According to r2SCAN+D3(BJ), rhombohedral Hf1 Se6 Ta1 Zr1 in R3 has a reflectivity at 589 nm of 41.63 %, a refractive index at 589 nm of 2.786, an extinction coefficient at 589 nm of 2.181, a refractive index at 193 nm of 2.054 and an extinction coefficient at 193 nm of 2.178.
According to rev-vdW-DF2, As2S3 in P21/m (on the lattice of Sb2S3) has a reflectivity at 589 nm of 52.57 %, a refractive index at 589 nm of 3.570, an extinction coefficient at 589 nm of 3.037, a refractive index at 193 nm of 1.099 and an extinction coefficient at 193 nm of 1.526. When unstrained As2S3 (amorphous) is measured, the refractive index is 2.4 (fiber glass).
At the r2SCAN meta-GGA level, Cu3Au-type PtNi$_{3}$ (under +2.4% shear between [110] and [001]) shows a reflectivity at 589 nm of 69.28 %, a refractive index at 589 nm of 2.505, an extinction coefficient at 589 nm of 4.509, a refractive index at 193 nm of 1.335 and an extinction coefficient at 193 nm of 1.659.
According to GGA-PBEsol, cubic Ba1 Cu3 O4 in Pm$\bar{3}$n has a reflectivity at 589 nm of 28.33 %, a refractive index at 589 nm of 1.926, an extinction coefficient at 589 nm of 1.479, a refractive index at 193 nm of 1.206, an extinction coefficient at 193 nm of 0.779 and a lowest q = 0 optical phonon frequency ν$_{opt}$ (minus sign if imaginary) of 98.32 1/cm.
At the r2SCAN meta-GGA level, cubic F6 Hg1 K2 in Fm$\bar{3}$m shows a reflectivity at 589 nm of 27.21 %, a refractive index at 589 nm of 1.742, an extinction coefficient at 589 nm of 1.433, a refractive index at 193 nm of 1.436 and an extinction coefficient at 193 nm of 0.017.
At the r2SCAN meta-GGA level, K2RuCl6 (potassium hexachlororuthenate(IV)) in P-3m1, #164 shows a reflectivity at 589 nm of 12.93 %, a refractive index at 589 nm of 1.901, an extinction coefficient at 589 nm of 0.564, a refractive index at 193 nm of 0.949 and an extinction coefficient at 193 nm of 0.640.
At the r2SCAN meta-GGA level, hexagonal Pt2 Si3 in P6$_{3}$/mmc shows a reflectivity at 589 nm of 43.52 %, a refractive index at 589 nm of 2.693, an extinction coefficient at 589 nm of 2.331 and an extinction coefficient at 193 nm of 1.876.
At the WC level, beta′-TaRu (-1% biaxial strain parallel to (100)) shows a reflectivity at 589 nm of 52.03 %, a refractive index at 589 nm of 4.223, an extinction coefficient at 589 nm of 2.817, a refractive index at 193 nm of 1.290 and an extinction coefficient at 193 nm of 3.177.
According to G0W0+BSE, rhombohedral Ba2 Bi1 O6 Sb1 in R$\bar{3}$ (+1% biaxial strain parallel to (0001)) has a reflectivity at 589 nm of 15.78 % and a refractive index at 589 nm of 2.318.
According to GAM, orthorhombic As2 Cd1 Pb1 in Ama2 has a reflectivity at 589 nm of 37.53 %, a refractive index at 589 nm of 3.058, an extinction coefficient at 589 nm of 1.765, a refractive index at 193 nm of 0.865 and an extinction coefficient at 193 nm of 1.913.
At the mBEEF level, orthorhombic Co1 Li1 N1 in Pmn2$_{1}$ shows a reflectivity at 589 nm of 49.46 %, a refractive index at 589 nm of 3.334, an extinction coefficient at 589 nm of 2.757, a refractive index at 193 nm of 1.687 and an extinction coefficient at 193 nm of 1.466.
According to GGA-PBEsol, NiCu3 in Pmm2 (on the lattice of AuCu3) has a reflectivity at 589 nm of 65.16 %, a refractive index at 589 nm of 2.068, an extinction coefficient at 589 nm of 3.785, a refractive index at 193 nm of 0.952 and an extinction coefficient at 193 nm of 1.530.